the complex-formation step [Mn(NO3)(H2O)5]⁺ + NO3⁻ → [Mn(NO3)2(H2O)4] + H2O in aqueous medium (ligand, in any protonation state: nitrate) was studied in r²SCAN-D4/SMD//B3LYP-D4 with 12 explicit outer waters (remark: the same calculation in ωB97M-V/SMD missed its lab check; the method's mean absolute error on like measurements is 2.9 log units), where its log10 of the binding constant at 25 °C equals 3.2. the reaction [Y(H2PO4)(H2O)7]²⁺ + H2PO4⁻ ⇌ [Y(H2PO4)2(H2O)6]⁺ + H2O in aqueous solution (ligand, in any protonation state: phosphate) was studied in r²SCAN-D4/SMD//B3LYP-D4 with no outer waters (remark: the same calculation in ωB97M-V/SMD missed its lab check; the method's mean absolute error on like measurements is 10.1 log units), where its log10 of the binding constant at 25 °C equals 9.3. Within r²SCAN-D4/SMD//B3LYP-D4 with 12 explicit outer waters, the reaction [Sc(H3SiO4)(H2O)5]²⁺ + H3SiO4⁻ ⇌ [Sc(H3SiO4)2(H2O)4]⁺ + H2O in aqueous solution (ligand, in any protonation state: silicate) (remark: the same calculation in ωB97M-V/SMD missed its lab check; the method's mean absolute error on like measurements is 2.9 log units) is found to have a log10 of the binding constant at 25 °C of 7.1. Within ωB97M-V/SMD//B3LYP-D4 with 12 explicit outer waters plus a DLPNO-CCSD(T) correction found without them, the complex-formation step [Ru(C2H3O2)(H2O)5]⁺ + C2H3O2⁻ → [Ru(C2H3O2)2(H2O)4] + H2O in aqueous medium (ligand, in any protonation state: acetate) (remark: the same calculation in ωB97M-V/SMD missed its lab check; the method's mean absolute error on like measurements is 2.3 log units) is found to have a log10 of the binding constant at 25 °C of 5.2. the aqueous-phase ligand substitution [Co(H2O)6]²⁺ + C5HF6O2⁻ → [Co(C5HF6O2)(H2O)4]⁺ + 2 H2O (ligand, in any protonation state: hexafluoroacetylacetonate) was studied in ωB97M-V/SMD//B3LYP-D4 with 12 explicit outer waters (remark: this method missed its lab check; the method's mean absolute error on like measurements is 2.5 log units), where its log10 of the binding constant at 25 °C equals 5.7 and its standard Gibbs energy of reaction at 25 °C equals -32.3 kJ/mol. Within ωB97M-V/SMD//B3LYP-D4 with 12 explicit outer waters, the substitution of C6H5N3 for H2O in aqueous [Ni(C6H5N3)(H2O)5]²⁺ to form [Ni(C6H5N3)2(H2O)4]²⁺ (ligand, in any protonation state: benzotriazole) (remark: this method missed its lab check; the method's mean absolute error on like measurements is 2.5 log units) is found to have a log10 of the binding constant at 25 °C of 1.5 and a standard Gibbs energy of reaction at 25 °C of -8.4 kJ/mol. the reaction [Rh(H2O)6]³⁺ + C6H5N3 ⇌ [Rh(C6H5N3)(H2O)5]³⁺ + H2O in aqueous solution (ligand, in any protonation state: benzotriazole) was studied in ωB97M-V/SMD//B3LYP-D4 with 12 explicit outer waters (remark: this method missed its lab check; the method's mean absolute error on like measurements is 2.5 log units), where its log10 of the binding constant at 25 °C equals 7.4 and its standard Gibbs energy of reaction at 25 °C equals -42.4 kJ/mol. the aqueous equilibrium [Ce(C2H5NO2)(OH)(H2O)5]³⁺ + C2H4NO2⁻ ⇌ [Ce(C2H5NO2)2(OH)2(H2O)4]²⁺ (ligand, in any protonation state: glycinate) was studied in PBE0-D3(BJ)/SMD//B3LYP-D4 with 12 explicit outer waters (remark: the same calculation in ωB97M-V/SMD missed its lab check; the method's mean absolute error on like measurements is 3.3 log units), where its log10 of the binding constant at 25 °C equals 8.1.